DFT results

gas-phase reaction Ti(SiH3)(OMe)3 → Ti(SiH3)(OMe)2 + OMe / CCSD(T)//PBE0-D3(BJ) (remark: not checked against measurements) / reaction enthalpy for bond cleavage at 298 K: 441.9 kJ/mol
beta-silicon nitride, point defect Mg_Si, charge -2, no free-carrier scattering, 1e20 defects/cm³, averaged over directions / PBEsol (partly with r2SCAN force constants) + T-matrix and Boltzmann transport (remark: the same calculation in r2SCAN missed its lab check on dopants that give free carriers; the defect's scattering is probably a little low; this method makes the pure crystal's conductivity far too high) / Δ(1/κ) at 300 K: 5.5 m K/kW
aqueous [WO2Cl(OH)3]²⁻, distorted octahedral, singlet / ωB97M-V/SMD//B3LYP-D4 with no outer waters / IAO charge on W: 2.02 e / Cl ligand charge (IAO): -0.80 e / ⟨q_IAO⟩ of the OH ligands: -0.54 e / average oxo ligand charge (IAO): -0.80 e / IAO partial charge of the most positively charged hydrogen atom: 0.386 e
tetragonal (P42/nmc) HfO2 with Sc on 6.25% of the cation sites and compensating vacancies on 1.56% of the O sites, clamped to the polar phase's (111) plane at +3% biaxial strain, in its own lowest orientation, one quasi-random Hf30Sc2O63 cell / PBEsol (remark: not checked against measurements; the tetragonal cell is distorted, and is tetragonal only on average) / shortest axis of the pseudocubic unit cell: 5.092 Å / intermediate pseudocubic lattice constant: 5.100 Å / longest edge of the pseudocubic cell: 5.215 Å
bare GaN(10-10), reaction AlCl3(g) → AlCl2* + Cl* (dissociative adsorption; AlCl2 goes to the N atom and Cl to the Ga atom) at two top atoms that surface each other across a trough (bare Ga and bare N), 1.32 nm² cell / r2SCAN+rVV10 (remark: this method missed its lab check on barriers) / activation barrier from the adsorbed state: 0.26 eV / E_TS relative to separated reactants: -3.17 eV / reverse reaction barrier measured from an intermediate: 0.15 eV
melt-quenched amorphous InGaZnO4 (quench rate 3 K/ps), O atom (bonded to 2 In, 1 Ga and 1 Zn at 1.97 to 2.27 Å), defect-free, quenched sample 1 / r2SCAN with semicore states (remark: such values missed their lab check; a learned potential made the glass) / ¹⁷O QCC (C_Q): -1.82 MHz
bare TiN(100) slab, reaction [C4H9S]* + MoCp2H2 → H* + [C4H9S]MoH(C5H5)2 (MoCp2H2 = bis(cyclopentadienyl)dihydridomolybdenum) at a full inhibitor layer of butanethiol (bound by BuSH → C4H9S* + ½ H2; 5.6 per nm²), 1.78 nm² cell, gas at 10 Pa / transition-state theory on optB88-vdW//r2SCAN+rVV10 (remark: not checked against measurements; from a constrained structure, not a true saddle; the reference layer relaxed to a lower form; with estimated vibrations) / Arrhenius activation energy at 250 °C, relative to the adsorbed state: 4.55 eV / log10 of the forward rate constant from the adsorbed state (s⁻¹) at 250 °C: -31.5 / log10 of the reactive sticking coefficient at 250 °C: -44.5
Ti segregant at the Σ3 (111)[1-10] STGB in bcc Mo, one solute atom per 0.69 nm² / RPBE (remark: only its sign in r2SCAN was checked against measurements) / Δ(2γ_int) per solute atom in the Rice-Wang model, solute at its most stable site on either fracture surface (negative = embrittling): -0.21 eV